Computed values

Formula	Functional	Remark	Harmonic c<sub>V</sub> at 500 K [J/g·K]	Harmonic c<sub>V</sub> at 600 K [J/g·K]
glassy Ta<sub>2</sub>O<sub>5</sub>-HfO<sub>2</sub>-Al<sub>2</sub>O<sub>3</sub> (molar ratio 70.2:24.6:5.3)	r²SCAN+rVV10	a learned potential made the glass	0.352	0.366